Calculated properties

Crystal; Space group; Method; Result
LaGdO2Br2; P4mm; r2SCAN+rVV10; "nearest neighbours (Gd–O) 2.29 Å; nearest neighbours (La–O) 2.37 Å; nearest neighbours (La–Br) 3.23 Å; nearest neighbours (Gd–Br) 3.24 Å"
FePdTeO6; No. 102; r²SCAN; "nearest neighbours (Te–O) 1.94 Å; nearest neighbours (Fe–O) 1.98 Å; nearest neighbours (Pd–O) 2.06 Å"
ordered Hf0.25Zr0.75N; No. 166; r²SCAN; "nearest neighbours (Hf–N) 2.25 Å; nearest neighbours (Zr–N) 2.28 Å"
TaWSeS3; No. 6; r2SCAN+rVV10; "nearest neighbours (W–S) 2.41 Å; nearest neighbours (Ta–S) 2.44 Å; nearest neighbours (W–Se) 2.54 Å"
MnW2Cl10; No. 15; r2SCAN+U+rVV10; "nearest neighbours (W–Cl) 2.27 Å; nearest neighbours (Mn–Cl) 2.46 Å"
Ti2Ag; No. 139; r²SCAN; "nearest neighbours (Ti–Ti) 2.79 Å; nearest neighbours (Ti–Ag) 2.91 Å"
M-Nb2O5; -; r²SCAN; nearest neighbours (Nb–O) 1.77 Å
Ga2AlTe3; No. 12; r2SCAN+rVV10; "nearest neighbours (Ga–Ga) 2.43 Å; nearest neighbours (Ga–Al) 2.47 Å; nearest neighbours (Al–Te) 2.63 Å; nearest neighbours (Ga–Te) 2.67 Å"